formula; space group; theory; remark; energy of formation [eV per atom]
Ba-Au-In compound BaAuIn₃; I4mm; r²SCAN+rVV10; -; -0.61
Ti-Pt compound Ti₂Pt₃; I4/mmm; GGA-PBEsol; -; -0.85
ordered SrGe₀.₅Si₀.₅N₂; I4̄; GGA-PBEsol; -; -0.96
Ba2MgO3; Immm; BEEF-vdW; -; -2.44
Sr₂ZrSnO₆ (strontium zirconium tin oxide); Pm; HSE; -; -2.72
YAgSe₂ (yttrium silver selenide); P4̄2₁m; r²SCAN+D3(BJ); -; -1.45
Ca-Mg-Al compound Ca₃Mg₂Al; P4/mmm; optB88-vdW; doubtful: it includes the strain energy of another functional's geometry; -0.18
Ba₃Ca₃Se₅S; Cm; r²SCAN; -; -2.33
Zr-Pt-Pd-Zn compound Zr₃Pt₂PdZn₃; P6̄2m; r²SCAN; -; -0.83
Cs3LaSc2S6; Cm; r²SCAN; -; -2.03
TaNb₂N₃ (tantalum niobium nitride); P4/mmm; MS1; -; -0.61
Pd-Cu-In compound PdCu₂In; P4/mmm; MACE-MPA-0 (machine-learned potential); -; -0.20
Mg-W-Rh compound MgWRh₂; P4/mmm; PET-OMat-S (machine-learned potential); -; -0.34
ordered CaCuAs₀.₅Sb₀.₅; P6̄m2; GGA-PBEsol; -; -0.73
Pb₃Zn₃Te₅Se; Cm; SCAN; doubtful: it includes the strain energy of another functional's geometry; -0.31
InHOS; P2₁/m; GGA-PBEsol; -; -1.02